MgNi5B2 (Immm)
functional: r²SCAN
formation energy from the elements: -0.24 eV atom⁻¹

Cu2Sn (P4/nmm)
functional: vdW-DF3-opt2
crystallographic density Dx: 8.53 g/cm3
signed distance to the hull of all other phases (positive above): 21 meV atom⁻¹
density of states at the Fermi level: 0.32 per eV per atom